Simulation summary

crystal, symmetry, case, method, remark, result
gas-phase reaction Ru(CO)4(py) → Ru(CO)3(py) + CO, -, py: pyridine, a collision-limit estimate on PBE0-D3(BJ), not checked against measurements, upper bound on log10(k∞/s⁻¹) at 200 °C 4.3; upper bound on log10(k∞/s⁻¹) at 300 °C 6.6; upper bound on log10(k∞/s⁻¹) at 400 °C 8.2
Ru(PF3)5(g) + 15 CH3CH2OH(g) → Ru(s) + 15 CH3CHO(g) + 5 PH3(g) + 15 HF(g), -, -, rev-vdW-DF2, "this method missed its lab check, putting depositions too far uphill", electronic reaction energy ΔEr 22.53 eV; reaction Gibbs energy at 200 °C with all gaseous species at partial pressures of 1 bar 5.44 eV; reaction Gibbs energy at 300 °C with all gaseous species at partial pressures of 1 bar 2.52 eV; reaction Gibbs energy at 400 °C with all gaseous species at partial pressures of 1 bar -0.41 eV
O in-diffusion at Si-terminated NiSi2(111), -, "2.0 O nm⁻², initial state: lowest-energy site ≤ 2.58 Å deep, final state: lowest-energy site 2.58–5.16 Å deep", rev-vdW-DF2, not checked against measurements, overall barrier height excluding zero-point energy 1.16 eV; ZPE correction to the activation energy -0.03 eV; preexponential factor A at 300 °C 6.6e+12 s⁻¹
"Ta(CH3OH)(CH3O)N* → Ta(CH3O)N* + CH3OH* on TaN(10-11) (ε phase, N-term.)", -, -, RPBE//rev-vdW-DF2, "the barrier may be far too high, as the path may not begin at the reactant's lowest pose", barrier height from the adsorbed reactant to the transition state 0.40 eV
"aqueous conversion of [Zn(C4H5NO4)(H2O)3] (octahedral, singlet, ligand bound by 1 amine N and 2 carboxyl O) to [Zn(C4H5NO4)(H2O)4] (octahedral, singlet, ligand bound by 1 amine N and 1 carboxyl O)", -, "balanced by liquid water; ligand, in any protonation state: L-aspartate", PBE0-D3(BJ)/SMD//B3LYP-D4 with no outer waters, not checked against measurements, ΔG⦵ at 25 °C 17.0 kJ mol⁻¹
gas-phase reaction Sn(OEt)4 + H2O → Sn(OH)(OEt)3 + EtOH, -, -, PBE0-D3(BJ), not checked against measurements; the saddle lies below the separated products; the reactants first form a complex; the barrier from the reactants' complex may be much higher, "apparent enthalpy barrier of the single step at 298 K, relative to infinitely separated reactants -16.4 kJ mol⁻¹; entropy change from separated reactants to the transition state of one step (298 K, 1 bar) -165 J/(mol K)"
V_O in amorphous In-Zn-O (In:Zn = 1:3 at. ratio), -, "averaged over samples, EF at the CBM, relative to ½O2", r²SCAN, a learned potential made the glass; not checked against measurements, "E_f + Em (lowest formation energy, long-range migration barrier), q = +2 2.79 eV"
aqueous-phase Si–Cl bond cleavage by H2O in a SiH2(SiH3)–Cl cluster representing silicon after halogen etching, -, "associative mechanism, in pure water, 3 extra water molecules treated explicitly", LC-ωPBE-D3(BJ)/SMD//B3LYP-D4, "this method missed its lab check; the change with temperature is unreliable; rough, as its top isn't a saddle", base-10 logarithm of the per-bond Eyring rate (s⁻¹) in neat water at 80 °C 8.3; base-10 logarithm of the per-bond Eyring rate (s⁻¹) in neat water at 160 °C 7.8
La2CCl, No. 166, r2SCAN-relaxed structure, GGA-PBEsol, -, "specific Sharvin conductance, (0001) plane 0.192 ×10¹⁵ S/m²; specific Sharvin conductance, (10-10) plane 0.416 ×10¹⁵ S/m²; specific Sharvin conductance, (11-20) plane 0.423 ×10¹⁵ S/m²; specific Sharvin conductance, (10-11) plane 0.412 ×10¹⁵ S/m²"
gaseous InMe2(OAc), -, name: (acetato)dimethylindium, B2GP-PLYP-D3(BJ)//ωB97X-D3(BJ), not checked against measurements, "ionization energy without geometry relaxation 9.59 eV; IE_ad 8.57 eV; EA (adiabatic, to the rearranged anion) 0.22 eV; VDE of the rearranged anion 1.73 eV"
amorphous In-Ga-Zn oxide (In:Ga:Zn = 2:1:2), -, "O vacancy (charge +1; the missing O was bonded to 1 In, 1 Ga and 1 Zn; nearest metals Ga at 1.7 Å, Zn at 1.9 Å, In at 2.1 Å, Zn at 3.3 Å and In at 3.4 Å)", r²SCAN, not checked against measurements; a learned potential made the glass; this form is never the stable one in HSE06, "standard deviation of the complete electron paramagnetic resonance line shape from hyperfine coupling to indium, gallium and hydrogen nuclei 60.7 mT; overall ESR hyperfine broadening from In, Ga and H nuclei (standard deviation σ, single dominant nucleus excluded) 28.9 mT; normalized participation ratio of the spin density (~160-atom cell) 0.083"
tungstenite (WS2), No. 194, "interstitial Mg atom (Mg_i), best-case growth conditions for incorporation, μ_Mg = -2.03 eV with the elemental standard state as zero", r2SCAN+rVV10 with HSE06 band edges, a lower state may be missing; not checked against measurements, formation energy in the +2 charge state with the Fermi level at the valence band maximum 0.87 eV; formation energy in the +1 charge state with the Fermi level at the valence band maximum 2.11 eV; formation energy in the 0 charge state with the Fermi level at the valence band maximum 3.58 eV; E_form (EF at midgap) 2.45 eV